DFT results

Within rev-vdW-DF2//r2SCAN+rVV10, the etch step (*O)2SiF2 + HF(g) + NH3(g) → (*O)SiF3 + *OH + NH3(g) (HF breaking the Si-O back bond, with NH3 as the proton's relay; once the site has reacted with 1 HF) on OH-terminated a-SiO2, 4.1 OH/nm² (bonded neighbors of one Si in the initial state: F (1.57 Å), F (1.58 Å), O (1.59 Å), O (1.61 Å), lateral cell area 1.45 nm²) (remark: not checked against measurements; one patch of a glass that a learned potential made; one site of one small amorphous model; the surface is metastable, as it has a lower form) is found to have a total adsorption energy of both molecules before reaction, negative if bound of -1.80 eV, an energy change of reaction, separated reactants to products after desorption of -0.59 eV, a reaction energy from the separated reactants to the adsorbed products, before desorption of -1.17 eV and an energy to desorb the gaseous product of 0.58 eV.